DFT results

Ag₂CdSiTe₄ (Ama2) | PET-OMat-S (machine-learned potential) | bulk modulus B_0: 33 GPa
KMn₂S₂ (I4/mmm) | MS-PBEl (remark: doubtful) | magnetization M: 0.83 μ_B/atom
KZnCoH₆ (P312) | SevenNet-0+D3(BJ) (machine-learned potential) (remark: doubtful) | lowest ω_opt(Γ) (< 0 if imaginary): 107.0 1/cm
Cd₇Cu (Fmmm) | DFT-HSE06 (remark: doubtful: it relaxed to a cell whose proportions differ from the given one's by over 8%) | DOS near E_F (about ±0.2 eV): 0.299 states/eV per atom